* BaAgGe [No. 44]: r²SCAN imaginary part of the interband dielectric function at 0.5 eV 9.9, imaginary part of the interband dielectric function at 0.75 eV 9.5, imaginary part of the interband dielectric function at 1 eV 12, imaginary part of the interband dielectric function at 1.25 eV 13, imaginary part of the interband dielectric function at 1.5 eV 16, imaginary part of the interband dielectric function at 2 eV 21
* Pd2In [No. 62]: r²SCAN imaginary part of the interband dielectric function at 0.5 eV 56, imaginary part of the interband dielectric function at 0.75 eV 34, imaginary part of the interband dielectric function at 1 eV 43, imaginary part of the interband dielectric function at 1.25 eV 32, imaginary part of the interband dielectric function at 1.5 eV 21, imaginary part of the interband dielectric function at 2 eV 13
* Y8C3NS4 [R-3m]: r²SCAN imaginary part of the interband dielectric function at 0.5 eV 0.40, imaginary part of the interband dielectric function at 0.75 eV 0.12, imaginary part of the interband dielectric function at 1 eV 0.05, imaginary part of the interband dielectric function at 1.25 eV 0.30, imaginary part of the interband dielectric function at 1.5 eV 1.9, imaginary part of the interband dielectric function at 2 eV 5.5
* La2Rh3AuGa4 [P-4m2]: r²SCAN imaginary part of the interband dielectric function at 3 eV 9.5, imaginary part of the interband dielectric function at 5 eV 6.2
* La6RhIr2Pd [No. 146]: r²SCAN imaginary part of the interband dielectric function at 0.5 eV 50, imaginary part of the interband dielectric function at 0.75 eV 37, imaginary part of the interband dielectric function at 1 eV 33, imaginary part of the interband dielectric function at 1.25 eV 28, imaginary part of the interband dielectric function at 1.5 eV 22, imaginary part of the interband dielectric function at 2 eV 13
* LaMg4Ni2 [P42/mnm]: r²SCAN imaginary part of the interband dielectric function at 3 eV 8.8, imaginary part of the interband dielectric function at 5 eV 3.3
* ScHfW4 [F-43m]: r²SCAN imaginary part of the interband dielectric function at 0.5 eV 51, imaginary part of the interband dielectric function at 0.75 eV 66, imaginary part of the interband dielectric function at 1 eV 45, imaginary part of the interband dielectric function at 1.25 eV 32, imaginary part of the interband dielectric function at 1.5 eV 26, imaginary part of the interband dielectric function at 2 eV 31
* HfNb8B12 [No. 71]: r²SCAN imaginary part of the interband dielectric function at 0.5 eV 74, imaginary part of the interband dielectric function at 0.75 eV 47, imaginary part of the interband dielectric function at 1 eV 34, imaginary part of the interband dielectric function at 1.25 eV 25, imaginary part of the interband dielectric function at 1.5 eV 23, imaginary part of the interband dielectric function at 2 eV 20
* Sc2Co3Pt [No. 194]: r²SCAN imaginary part of the interband dielectric function at 0.5 eV 80, imaginary part of the interband dielectric function at 0.75 eV 54, imaginary part of the interband dielectric function at 1 eV 45, imaginary part of the interband dielectric function at 1.25 eV 31, imaginary part of the interband dielectric function at 1.5 eV 28, imaginary part of the interband dielectric function at 2 eV 24
* CaSc3Ni8 [R3m]: r²SCAN imaginary part of the interband dielectric function at 0.5 eV 82, imaginary part of the interband dielectric function at 0.75 eV 75, imaginary part of the interband dielectric function at 1 eV 43, imaginary part of the interband dielectric function at 1.25 eV 35, imaginary part of the interband dielectric function at 1.5 eV 38, imaginary part of the interband dielectric function at 2 eV 21
* HfRh5Ga4 [No. 123]: r²SCAN imaginary part of the interband dielectric function at 0.5 eV 35, imaginary part of the interband dielectric function at 0.75 eV 26, imaginary part of the interband dielectric function at 1 eV 27, imaginary part of the interband dielectric function at 1.25 eV 32, imaginary part of the interband dielectric function at 1.5 eV 23, imaginary part of the interband dielectric function at 2 eV 17
* Sc4GaAlN2 [P-6m2]: r²SCAN imaginary part of the interband dielectric function at 0.5 eV 24, imaginary part of the interband dielectric function at 0.75 eV 30, imaginary part of the interband dielectric function at 1 eV 18, imaginary part of the interband dielectric function at 1.25 eV 12, imaginary part of the interband dielectric function at 1.5 eV 12, imaginary part of the interband dielectric function at 2 eV 12
* Sr2MgAg3Ge4 [No. 115]: r²SCAN imaginary part of the interband dielectric function at 3 eV 10, imaginary part of the interband dielectric function at 5 eV 6.0
* ZrCu5 [No. 191]: r²SCAN imaginary part of the interband dielectric function at 3 eV 11, imaginary part of the interband dielectric function at 5 eV 6.3
* YMg2Al9 [No. 166]: r²SCAN imaginary part of the interband dielectric function at 0.5 eV 142, imaginary part of the interband dielectric function at 0.75 eV 116, imaginary part of the interband dielectric function at 1 eV 74, imaginary part of the interband dielectric function at 1.25 eV 49, imaginary part of the interband dielectric function at 1.5 eV 37, imaginary part of the interband dielectric function at 2 eV 31
* Sr3Ag2Bi3 [No. 63]: r2SCAN+rVV10 imaginary part of the interband dielectric function at 3 eV 16, imaginary part of the interband dielectric function at 5 eV 5.7